Calculated properties

Ga3AlSb2As2 (space group P-4m2), Zn substituting for Ga (next to 4 As), 8.33% Zn; DFT (PBEsol); a-axis length 4.164 angstrom; lattice parameter c 11.88 angstrom; mean dopant–neighbour distance over the 4 closest atoms 2.461 angstrom; volumetric strain based on volume per atom -0.396 %
MgCdZn<sub>2</sub>O<sub>4</sub> (space group Pm, no. 6); DFT (r2SCAN); a-axis length 5.349 angstrom; b-axis lattice constant 3.315 angstrom; lattice parameter c 5.821 angstrom